DFT results

At the r2SCAN ΔSCF on r2SCAN+rVV10 geometries level, a surface Ru atom (bonded to 9 Ru, and to C of the adsorbate; level with the adsorbate-free surface's top heavy atom; one of 4 alike) beside reacted Cr(CO)6 (split into C4CrO4 (on Ru) and 2 × CO (on Ru)) on pristine ruthenium (0001) substrate (adsorbate coverage of 0.99 per nm²) (remark: its lab check passed, but had no case like this; other products may be lower) shows a core-level Ru 3d5/2 binding energy (from the Fermi level, calibrated to one measured line) of 279.60 eV, a core-level Ru 3d5/2 binding-energy shift (relative to the substrate's own line) of -0.39 eV, an initial-state part of the Ru 3d5/2 shift (relative to the substrate's own line) of -0.35 eV and a final-state (screening) part of the Ru 3d5/2 shift (relative to the substrate's own line) of -0.04 eV.